[LDA] Hg2Zn3Se2Te3 in R3m: calculated band-gap energy = 0.00 eV
[r2SCAN] ZnAgPd2 in P4/mmm: electronic DOS in a window of about ±0.4 eV centered on the Fermi energy = 0.232 states/eV per atom